Computed values

- Zn4GaAlAs2Se4 in P2, carriers: holes: HSE06 without spin-orbit coupling, at 300 K hole density-of-states effective mass (HSE06, no SOC) 1.01 m_e
- InAl2As3 in Cmc21, no. 36, carriers: holes: HSE06 without spin-orbit coupling, at 300 K hole density-of-states effective mass (HSE06, no SOC) 1.09 m_e